With PBEsol ΔSCF on r2SCAN+rVV10 geometries, we obtain for an O atom (in OH; bonded to H, and to Pt of the surface) of reacted acetic acid (split into C2H3O (on O and Pt) and OH (on Pt)) on Pt(111) with one fcc-bound O atom per four top-layer Pt atoms (2×2 periodicity) (adsorption density 0.94 nm⁻²) (remark: not checked against measurements; other products may be lower) an O 1s BE shift (adsorbate-free surface WF added, ref. O bound to H and C in AcOH gas) of -4.79 eV.
Calculations on the reaction Ti(N(CH3)2)3(Cp)* + H* → Ti(N(CH3)2)2(Cp)* + HN(CH3)2* on Si/Ti-terminated C54-TiSi2(131) (axes a < b < c) with r2SCAN+rVV10//rev-vdW-DF2 (remark: the same calculation in rev-vdW-DF2 missed its lab check; an adsorbate's ring lies on the surface, and has nearly left its metal; only an estimate, as no saddle converged) yield an activation energy relative to the separately adsorbed reactants of 1.01 eV.
With B3LYP-D4/C-PCM, we obtain for the transition state in the aqueous cleavage of the Ge-H bond of Ge(GeH3)3-H (a cluster model of germanium) by HF with H3O⁺ (3 further explicit waters, etchant at 1 mol/L, its parts already together, direct path with no adduct; at this point: Ge-F forms, Ge-H breaks and 3 H transfers) an interatomic distance r(Ge-H) for the bond to the departing group of 1.806 Å, a magnitude of the imaginary wavenumber of 432 cm^-1, a length of the forming Ge–F bond of 2.411 Å and an angle θ between the incipient bond and the bond to the leaving group (LG) of 173 deg.
With LAK on r2SCAN geometries, we obtain for an O atom (bonded to 1 In and 2 Ga; 3.07 Å from the defect) at an O vacancy holding one H (charge +1; as H on metal; the missing O was bonded to 2 In and 2 Ga; nearest metals Ga at 2.1 Å, In at 2.2 Å, Ga at 2.4 Å, In at 2.9 Å and In at 3.4 Å) in indium gallium oxide (amorphous, 1 In per 1 Ga) (remark: such values missed their lab check; a learned potential made the glass; the structure isn't a minimum in HSE06) a NQCC C_Q for ¹⁷O of 4.79 MHz.
Calculations on a defect pair of Ca on the Zr site and an O monovacancy (Ca_Zr–V_O) in baddeleyite (ZrO2) (charge -1, spin 1/2, on the O site with 3 Zr at a mean 2.09 Å, about C1 symmetry, nucleus: Zr with 6 O at 2.04 to 2.26 Å, with the most spin) with DD-PBE0 on HSE06 geometries (remark: hardly checked against measurements for such a metal; much of the isotropic part may be the PAW potential's error; the isotropic part is numerically unsure by about 3 MHz; the orbital term is left out, and may be large; the isotropic part lacks core polarization) yield a ⁹¹Zr isotropic hyperfine coupling constant of -92.6 MHz.
Calculations on an O atom (neighbours Ga at 1.84 Å (which has 4 O), In at 2.12 Å (4 O), In at 2.18 Å (5 O); 3.22 Å from the defect) at an O vacancy with one H 2.3 Å away (charge 0; as H on metal; the missing O was bonded to 4 In; the metals nearest to the vacant site are In at 1.9 Å, In at 2.3 Å, In at 2.6 Å, In at 2.8 Å and In at 3.5 Å) in amorphous oxide with a metal composition of In:Ga:Zn = 2:1:1 with LAK on r2SCAN geometries (remark: not checked against measurements; a learned potential made the glass; this form is never the stable one in HSE06) yield a ¹⁷O a_iso of -61.8 MHz, a ¹⁷O hyperfine principal value (smallest in magnitude) of -52.0 MHz, a ¹⁷O hyperfine coupling Ayy (intermediate-magnitude principal value) of -52.1 MHz and a ¹⁷O hyperfine tensor eigenvalue of greatest magnitude of -81.2 MHz.
With rev-vdW-DF2, we obtain for the band of the antisymmetric C-H stretch of CH3 bonded to Si (6 modes per cell) at the reacting site before the step O-SiMe3* + AlMe3 → O-AlMe2* + SiMe4 (earlier: SiMe3(NMe2) binds at O-H and loses NMe2 as HNMe2) on SiO2(101) (α-cristobalite, 4.9 single silanols/nm²) (lateral cell size 1.6 nm²) (remark: such values missed their lab check in r2SCAN+rVV10) a harmonic freq. (intensity-weighted avg.) of 3010 cm^-1.
Calculations on interstitial H in zinc-blende ZnS (F-43m) (net spin 0 μB at charge +1 and 1 μB at charge 0) with HSE (remark: a lower electronic state was found; one charge is never the lowest (negative U); one vibration describes it poorly; from an extrapolated curve; such values missed their lab check) yield a SHR in charge state 0, from the geometry of charge state +1 of 50.
With ωB97M-V/SMD//B3LYP-D4, we obtain for Si-H cleavage, Si(GeH3)3-H cluster for SiGe, HF2⁻ with NH4⁺, aqueous (3 extra explicit H2O, [preassociated etchant] = 1 M, associative mechanism) (remark: this method missed its lab check; no saddle was found, so a constrained structure stands in for it) an electronic energy of the first saddle point (Si–F bond making with H transfer) relative to the separated-reactant asymptote of 18.6 kJ/mol.
With rev-vdW-DF2 on r2SCAN+rVV10 geometries, we obtain for the reaction Al-O + NH3 → Al-NH2 + H-O of one molecule with one Al-O bond in amorphous Al3O3N (mean over 3 typical bonds) (remark: barely checked against measurements; a learned potential made the glass; probably about 0.2 eV too low, to judge by coupled cluster on molecules; the search is unsure in glasses with a metal; at some sites the attacked bond doesn't fully break; at some sites it includes a lasting rearrangement of the glass; at some sites a higher saddle may lie on the way) a reaction barrier measured from the free molecule and the empty glass of 3.39 eV.
Calculations on the reaction Cu* + Cl* + 2 NH3(g) → Cu vacancy + CuCl(NH3)2(g) at a top Cu atom (originally bonded to 3 Cl) on CuCl(110) slab (lateral cell area of 1.60 nm²) with rev-vdW-DF2//r2SCAN+rVV10 (remark: not checked against measurements; the whole slab distorted, so it may not be the real surface) yield an overall reaction energy per atom removed of 0.48 eV.
With PBE0-D3(BJ)//ωB97X-D3(BJ), we obtain for the gas-phase ligand exchange IrH2F4 + BH3 → IrH3F3 + BH2F (remark: not checked against measurements; a species has a lower, rearranged form; strong spin-orbit coupling is left out; a species is a high-lying quartet, not what would really form) a ΔH_rxn at 298 K of -88.5 kJ/mol.
Calculations on Ge (Fd-3m) doped with 1.56 at.% substitutional Zn (6.8×10²⁰ cm⁻³) (neutral dopants arranged periodically, fixed undoped r2SCAN cell, without spin-orbit interaction, Ec evaluated at L) with r²SCAN (remark: the same calculation in HSE06 missed its lab check) yield a blue shift of the absorption edge of the undoped host at the same hole concentration in jellium of 0.915 eV, a m*_opt (undoped host + jellium, same hole concentration) of 0.319 m_e and an unscreened intraband plasma energy ħω_p of the undoped host cell charged with an equal number of holes in jellium of 2.43 eV.
With HSE06-D3(BJ)//r2SCAN+rVV10, we obtain for the reaction O-H* + (O)2GaMe* → (O)3Ga* + CH4 (later ligand exchange; following O-H* + GaMe3 → O-GaMe2* + CH4 and then O-H* + O-GaMe2* → (O)2GaMe* + CH4; the grafted Ga is bonded to three O of the surface) on hydroxylated m-HfO2(001) with 7.6 bridging OH per nm² (periodic cell with a 1.06 nm² cross section) (remark: not checked against measurements) a reaction energy to the infinitely separated products, at the most favorable site found of 1.29 eV.
With HSE, we obtain for N_O defect near the interface between amorphous HfO2 and the amorphous InGaZn4O7 beneath it (site in the amorphous InGaZn4O7 film, 0.2 Å off interface 2, bonds to 2 hafnium and 1 zinc) (remark: one site in one model; this method missed its lab check) an isotropic hyperfine coupling constant A_iso of the 14N nucleus with the most spin density, charge state +4 of 35.6 MHz.
Calculations on AbA BcB-stacked Janus bilayer MoSSe (Se-Mo-S/S-Mo-Se) (biaxial strain ε = -4%, site order: bottom to top, uppercase = anion) with rev-vdW-DF2 with spin-orbit coupling (remark: not checked against measurements) yield a calculated bandgap energy of 1.10 eV.
Calculations on the aqueous cleavage of the Cd-Te bond of Cd(OH)(H2O)2-TeH (a cluster model of CdTe) by OH⁻ (3 further explicit waters, etchant at 1 mol/L, hydrolysis) with PBE0-D3(BJ)/SMD//B3LYP-D4 (remark: this method missed its lab check; a structure keeps a stray imaginary mode; includes the metal's uptake of water; the metal may hold too few waters) yield a Gibbs energy change ΔG for forming the prereaction complex from the separated reactants at 25 °C of -21.1 kJ/mol, a ΔG(separated reactants → TS) at 25 °C for Cd–Te rupture of 37.3 kJ/mol and a relative Gibbs energy of the post-reaction complex (25 °C, separated reactants as zero) of 31.7 kJ/mol.
Calculations on an O atom (bonded to 2 Ga and 1 Zn at 1.78 to 1.94 Å) in amorphous In-Ga-Zn oxide (In:Ga:Zn = 1:2:1) (defect-free, quenched sample 5) with LAK on r2SCAN geometries (remark: such values missed their lab check; a learned potential made the glass) yield a NQCC C_Q for ¹⁷O of 4.15 MHz.
With optB88-vdW//rev-vdW-DF2, we obtain for the surface step SiH2Cl2* → SiH2Cl* + Cl* on the Ni termination of δ-Ni2Si(100) (cell axes b < a < c) covered beforehand with 2.9 PF3 per nm² (simulation cell of 1.05 nm² in the surface plane) (remark: the same calculation in rev-vdW-DF2 missed its lab check on clean surfaces' barriers; the layer rearranges into a higher form than its reference, and a lower one may exist; the barrier may be too low, as DFT didn't follow the whole path) a reverse Ea relative to isolated adsorbed products of 1.05 eV, a transition-state level on the energy profile, with the gas-phase reactant as zero of -0.89 eV and a transition-state energy relative to that on the clean surface, both referenced to the gas phase of 0.24 eV.
Calculations on vacancy-mediated Sc diffusion in cubic Ni3Si (Pm-3m) (starting from an Sc_Ni–V_Ni pair, whose minimum-energy arrangement puts Sc on the Si sublattice) with r²SCAN (remark: not checked against measurements; the host rearranges differently round the pair and the lone vacancy) yield a binding energy of the solute–vacancy pair (positive values mean binding) of 0.66 eV.
With HSE06-D3(BJ)//r2SCAN+rVV10, we obtain for the etch step (*N)2(*NH)SiF + HF(g) + HF(g) → (*N)(*NH)SiF2 + *NH + HF(g) (HF breaking the Si-N back bond (to *N), with a second HF as the proton's relay) on a-Si3N4 with 4.3 NH2/nm² and 4.3 NH/nm² (1.16 nm² slab cell, reaction at the Si with starting bonds of 1.61 Å to F and 1.70, 1.78 and 1.82 Å to N, of which the 1.78 Å one is cleaved) (remark: not checked against measurements; a better way to the gas may need less; its edge-sharing tetrahedra may be unusually reactive; one patch of a glass that a learned potential made; one site of one small amorphous model; the surface is metastable, as it has a lower form) an E_des of the gaseous product of 0.51 eV.
With ωB97M-V/SMD//B3LYP-D4, we obtain for the aqueous oxidation of the Ge-H bond of Ge(SiH3)3-H (a cluster model of SiGe) by H2O2 with NH3 (3 further explicit waters, etchant at 1 mol/L, its parts already together, one-step oxidation) (remark: this method missed its lab check; probably too high, as this functional overestimates saddles with a long O-O bond) an electronic energy of the transition state relative to the separated reactants (Ge-O forms, H-O forms, Ge-H breaks, O-O breaks and H transfer) of 103.1 kJ/mol.
Calculations on the aqueous cleavage of the Si-Cl bond of Si(SiH3)3-Cl (a cluster model of silicon after a halogen's etch) by F⁻ (6 further explicit waters, etchant at 1 mol/L, associative path) with ωB97M-V/SMD//B3LYP-D4 (remark: this method missed its lab check; the change with temperature is unreliable; rough, as its top isn't a saddle) yield an activation free energy at 80 °C (largest rise from the reactants or any earlier minimum) of 32.1 kJ/mol and a per-bond log10 TST rate (rate in s⁻¹) for 1 M etchant at T = 80 °C of 8.1.
With r2SCAN molecular dynamics, we obtain for one impact of a neutral 25 eV Ar atom on reconstructed F-terminated a-Al2O3 surface (normal impact, in-plane distance from the aim point 0.41 Å for Al (depth 1.6 Å) and 1.94 Å for O (depth 0.8 Å), sample at 0 K, depths referenced to the topmost host atom, negative outward) (remark: one trajectory, not a mean; a learned potential made the glass) a change in potential energy ΔU at t = 55.7 fs of 12.27 eV, a change in potential energy ΔU at t = 80.2 fs of 13.05 eV, a change in potential energy ΔU at t = 103.1 fs of 14.06 eV, a change in potential energy ΔU at t = 126.6 fs of 12.66 eV, a change in potential energy ΔU at t = 174.5 fs of 11.02 eV and a change in potential energy ΔU at t = 198.5 fs of 10.07 eV.